Computed values

[PBEsol ΔSCF on r²SCAN+rVV10 geometries] CH3-terminated amorphous SiO2 (4.1 Si-CH3 nm⁻²), O atom (in a molecule with no bond to the surface; bonded to C) of intact adsorbed CF3COOH, adsorbed at an areal density of 0.69/nm² (remark: its lab check passed, but had no case like this; one small patch, and a learned potential made the glass): O 1s XPS peak position on a binding-energy scale zeroed at the adsorbate-free surface's vacuum level and calibrated with one measured line = 537.71 eV, O 1s relative binding energy (substrate line set to zero) = 0.40 eV
[r²SCAN ΔSCF on r²SCAN+rVV10 geometries] pristine monoclinic HfO2(001), O atom (in O2; bonded to O, and to 2 Hf of the surface; O-O 1.40 Å, O-surface Hf 2.19 to 2.30 Å) of reacted O3 (split into O2 (on Hf) and O (on Hf and O)), adsorbed at an areal density of 0.95/nm² (remark: its lab check passed, but had no case like this; the surface is metastable, as it has a lower form; other products may be lower; less sure, as electrons probably drifted into a level that the hole pulls down): O 1s XPS peak position on a binding-energy scale zeroed at the adsorbate-free surface's vacuum level and calibrated with one measured line = 538.32 eV, O 1s relative binding energy (substrate line set to zero) = 2.27 eV, final-state contribution to the O 1s core-level shift relative to the substrate peak = -0.16 eV
[HSE06 ΔSCF on r²SCAN+rVV10 geometries] amorphous Al2O3 with 7.2 OH per nm², O atom (bonded to C, and to Al of the surface) of intact adsorbed acetic acid, coverage 0.90 per nm² (remark: one small patch, and a learned potential made the glass; the surface is metastable, as it has a lower form): O 1s XPS peak position on a binding-energy scale zeroed at the adsorbate-free surface's vacuum level and calibrated with one measured line = 538.16 eV, O 1s relative binding energy (substrate line set to zero) = 2.17 eV
[PBEsol ΔSCF on r²SCAN+rVV10 geometries] a-InGaZnO4 (6.9 OH/nm²), O atom (bonded to O and Ga of the surface) of adsorbed atomic O, adsorbed at an areal density of 0.86/nm² (remark: its lab check passed, but had no case like this; one small patch, and a learned potential made the glass; the surface is metastable, as it has a lower form; a bond of the surface opens; less sure, as electrons probably drifted into a level that the hole pulls down): O 1s XPS peak position on a binding-energy scale zeroed at the adsorbate-free surface's vacuum level and calibrated with one measured line = 536.35 eV, O 1s relative binding energy (substrate line set to zero) = 1.70 eV
[PBEsol ΔSCF on r²SCAN+rVV10 geometries] Si(100)-2×1 surface saturated with H–Si–Si–OH dimers, all oriented the same way within a row, surface O atom (bonded to Si, and to Hf of the adsorbate; level with the adsorbate-free surface's top heavy atom; one of 2 alike) beside the adsorbed product of the step O-H* + O-HfCl3* → (O)2HfCl2* + HCl (earlier: HfCl4 binds at O-H and loses Cl as HCl), adsorbed at an areal density of 0.85/nm² (remark: its lab check passed, but had no case like this; the product may have lower forms): O 1s XPS peak position on a binding-energy scale zeroed at the adsorbate-free surface's vacuum level and calibrated with one measured line = 535.73 eV
[PBEsol ΔSCF on r²SCAN+rVV10 geometries] hydroxylated monoclinic ZrO2(-111), with 4.5 bridging OH per nm², surface O atom (bonded to 3 Zr, and to Hf of the adsorbate; 0.6 Å below the adsorbate-free surface's top heavy atom) beside reacted Hf(NEtMe)4 (turned into C12H33HfN4 (with H from the slab, on O and Zr)), coverage 0.75 per nm² (remark: its lab check passed, but had no case like this; other products may be lower): O 1s XPS peak position on a binding-energy scale zeroed at the adsorbate-free surface's vacuum level and calibrated with one measured line = 534.60 eV, O 1s relative binding energy (substrate line set to zero) = -0.23 eV
[RPBE ΔSCF on r²SCAN+rVV10 geometries] Ir(111) (clean surface), O atom (in CO; bonded to C) of reacted COS (split into CO (on Ir) and S (on Ir)), adsorbed at an areal density of 0.98/nm² (remark: its lab check passed, but had no case like this; other products may be lower): O 1s XPS peak position on a Fermi-referenced binding-energy scale calibrated with one measured line = 532.09 eV
[r²SCAN ΔSCF on r²SCAN+rVV10 geometries] gaseous tris(acetylacetonato)cobalt (Co(acac)3), O atom (bonded to C and Co; one of 6 alike), gas phase, single molecule: O 1s photoelectron peak position on a vacuum-referenced binding-energy scale calibrated with one experimental line = 536.64 eV, O 1s binding energy shift relative to O bonded to 2 H in gas-phase H2O = -3.26 eV, O 1s binding-energy shift excluding final-state relaxation, relative to O coordinated to 2 H in gaseous H2O = -0.23 eV, O 1s core-level shift minus its initial-state part, relative to O bonded to 2 H in gas-phase H2O = -3.03 eV
[r²SCAN ΔSCF on r²SCAN+rVV10 geometries] Ru(0001) (clean surface), O atom (bonded to Ru, and to 3 Ru of the surface) of intact adsorbed RuO4, adsorbed at an areal density of 0.99/nm² (remark: its lab check passed, but had no case like this; partly dissociated, with a bond stretched by over 18%; at best metastable, as a reacted form is lower): O 1s XPS peak position on a Fermi-referenced binding-energy scale calibrated with one measured line = 530.39 eV